Simulation summary

When Mo2S3Se [P3m1] (-3% biaxial strain in the (0001) plane) is calculated with PET-OMAD-S+D3(BJ) (machine-learned potential), the E_strain is 28.86 meV per atom and the mean in-plane normal stress in the tension-positive convention is -9.492 GPa.
We ran DFT (PBE) on ordered In0.5Ga0.5Se0.5Te0.5 [#46] (-0.75% biaxial strain in the (001) plane) and found that its E_strain is 0.558 meV per atom and its mean in-plane normal stress in the tension-positive convention is -0.367 GPa.
When sinoite (Si2N2O) (+1% biaxial strain in the (001) plane) is calculated with MACE-MPA-0 (machine-learned potential), the E_strain is 2.597 meV per atom and the mean in-plane normal stress in the tension-positive convention is 3.438 GPa.
When CuAu-ordered In0.5Ga0.5Sb (-1% uniaxial strain along [110]) is calculated with PET-OMat-S (machine-learned potential), the E_strain is 0.357 meV per atom and the uniaxial stress σ (positive in tension) is -0.358 GPa.
When Hf1 O4 Sn1 [#65] (-1.5% biaxial strain in the (001) plane) is calculated with DFT (PBEsol), the E_strain is 6.501 meV per atom and the mean in-plane normal stress in the tension-positive convention is -5.403 GPa.
When spinel MnTi2O4 (+3% uniaxial strain along [001]) is calculated with PET-OMat-S (machine-learned potential), the E_strain is 1.979 meV per atom and the uniaxial stress σ (positive in tension) is 2.334 GPa.
When Bi1 Br9 Cs3 Sb1 [#156] (-1.2% uniaxial strain along [1-100]) is calculated with DFT (PBE), the E_strain is 0.228 meV per atom and the uniaxial stress σ (positive in tension) is -0.133 GPa.
When B4 C4 Sc1 Sr1 [#83] (-1% uniaxial strain along [110]) is calculated with PET-OMat-S (machine-learned potential), the E_strain is 1.474 meV per atom and the uniaxial stress σ (positive in tension) is -4.453 GPa.
When tetragonal MoB (-1.6% biaxial strain in the (001) plane) is calculated with DFT (LDA), the E_strain is 11.44 meV per atom and the mean in-plane normal stress in the tension-positive convention is -11.46 GPa.
When zinc-blende InSb [F-43m] (+1.2% uniaxial strain along [111]) is calculated with DFT (r2SCAN), the E_strain is 1.046 meV per atom and the uniaxial stress σ (positive in tension) is 0.813 GPa.
When ordered Sn0.2Si0.8 [#160] (-2.4% biaxial strain in the (0001) plane) is calculated with GFN1-xTB (tight binding), the E_strain is 12.37 meV per atom and the mean in-plane normal stress in the tension-positive convention is -3.478 GPa.
We ran PET-OMAD-S+D3(BJ) (machine-learned potential) on Ga3AlP3As [Cm] (+2.4% biaxial strain in the (001) plane, other dimensions held) and found that its E_strain is 12.44 meV per atom and its mean in-plane normal stress in the tension-positive convention is 3.896 GPa.
When Pd1 Pt1 Sn8 [#21] (-1.5% uniaxial strain along [100]) is calculated with PET-MAD-S 1.6 (machine-learned potential), the E_strain is 1.120 meV per atom and the uniaxial stress σ (positive in tension) is -1.004 GPa.
When C40 HfSn2 (+2.4% biaxial strain in the (0001) plane, other dimensions held) is calculated with PET-OMat-S (machine-learned potential), the E_strain is 13.87 meV per atom and the mean in-plane normal stress in the tension-positive convention is 3.772 GPa.
When C1 Hf5 N4 [#166] (+1.5% biaxial strain in the (0001) plane, other dimensions held) is calculated with SevenNet-0 (machine-learned potential), the E_strain is 9.646 meV per atom and the mean in-plane normal stress in the tension-positive convention is 8.429 GPa.
When TaNbO5 [Pmn21] (+3% uniaxial strain along [001], other dimensions held) is calculated with PET-MAD-S 1.6 (machine-learned potential), the E_strain is 11.48 meV per atom and the uniaxial stress σ (positive in tension) is 8.558 GPa.